First-principles data

According to HSE06 hybrid DFT, the (Ti_Al–Ge_Al) defect complex in AlN (charge +1, spin 1/2, about Cs symmetry, nucleus: Al with 4 N at 1.87 to 1.90 Å, 2.97 Å from the atom with the most spin, mean of 2 alike) (remark: the isotropic part lacks core polarization) has a principal ²⁷Al hyperfine coupling of smallest magnitude of 3.69 MHz, an intermediate-magnitude principal value of the ²⁷Al hyperfine tensor of 4.04 MHz and a largest-magnitude principal value of the ²⁷Al hyperfine tensor of 5.92 MHz.
At the HSE06 hybrid DFT level, the (Si_Al–Hf_Al) defect complex in theta-Al2O3 (charge +1, spin 1/2, on the Al site with 4 O at a mean 1.77 Å and the Al site with 6 O at a mean 1.93 Å, about Cs symmetry, nucleus: Al with 6 O at 1.84 to 2.01 Å, 4.38 Å from the atom with the most spin) (remark: this charge is never the stable one; the isotropic part lacks core polarization) shows a principal ²⁷Al hyperfine coupling of smallest magnitude of 30.8 MHz, an intermediate-magnitude principal value of the ²⁷Al hyperfine tensor of 31.1 MHz and a largest-magnitude principal value of the ²⁷Al hyperfine tensor of 35.3 MHz.